The etch step (*N)SiF3 + F2(g) → *NF + SiF4(g) (F2 breaking the last Si-N back bond; once the site has reacted with 2 HF) on amorphous Si3N4 surface bearing 4.3 fluorine atoms and 4.3 NH groups per square nanometer (scission of the 1.67 Å bond at the Si with starting bonds Si-F 1.57, 1.58, 1.58 Å and Si-N 1.67 Å, in-plane cell area 1.16 nm²) was studied in HSE06-D3(BJ)//r2SCAN+rVV10 (remark: one patch of a glass that a learned potential made; one site of one small amorphous model; the surface is metastable, as it has a lower form), where its calculated gap between the highest occupied and lowest unoccupied levels of the thin slab before reaction, including surface states equals 5.09 eV, its HOMO level of the slab before the etch step (E_vac = 0) equals -6.86 eV and its pre-reaction lowest unoccupied energy level of the slab with respect to vacuum equals -1.77 eV.
Within HSE06-D3(BJ)//r2SCAN+rVV10, the etch step (*Si)(*SiH)2SiCl + H2O(g) → (*Si)(*SiH)SiCl(OH) + *SiH2 (H2O breaking the Si-Si chain bond) on Si(110) surface with each topmost Si atom bonded to one H atom (periodic slab with a lateral area of 1.25 nm²) (remark: its k-points omit Γ, so the gap may be too wide) is found to have a calculated gap between the highest occupied and lowest unoccupied levels of the thin slab before reaction, including surface states of 2.51 eV, a HOMO level of the slab before the etch step (E_vac = 0) of -5.71 eV, a pre-reaction lowest unoccupied energy level of the slab with respect to vacuum of -3.20 eV, a calculated Eg of the thin slab at the TS, surface states included of 2.42 eV and a calculated gap between the highest occupied and lowest unoccupied levels of the thin slab with adsorbed products, including surface states of 2.48 eV.
Within HSE06-D3(BJ)//r2SCAN+rVV10, the etch step (*O)3Si(CH3) + HCl(g) → (*O)3SiCl + CH4(g) (HCl replacing CH3) on α-cristobalite SiO2(101) with 4.9 Si-CH3 per nm² (periodic slab with a lateral area of 1.63 nm²) is found to have a calculated gap between the highest occupied and lowest unoccupied levels of the thin slab before reaction, including surface states of 7.36 eV, a HOMO level of the slab before the etch step (E_vac = 0) of -8.14 eV, a pre-reaction lowest unoccupied energy level of the slab with respect to vacuum of -0.78 eV, a calculated Eg of the thin slab at the TS, surface states included of 5.96 eV, a calculated E_LUMO − E_HOMO of the reacted thin slab (surface states counted, any gas product removed) of 7.49 eV and a highest occupied eigenvalue of the reacted slab, referenced to the vacuum level, with no gas-phase products present of -8.32 eV.